{"formula": "pristine Ir(111)", "case": "surface Ir atom (bonded to 2 H and 9 Ir; 0.1 Å above the adsorbate-free surface's top heavy atom) beside reacted H2 (split into 2 × H (on Ir)), adsorbate coverage of 0.98 per nm²", "xc": "PBEsol ΔSCF on r2SCAN+rVV10 geometries", "remark": "other products may be lower", "Ir 4f7/2 core-level binding energy relative to E_F (calibrated against one experimental peak) [eV]": 60.35, "Ir 4f7/2 chemical shift referenced to the substrate's own Ir 4f7/2 line [eV]": -0.45}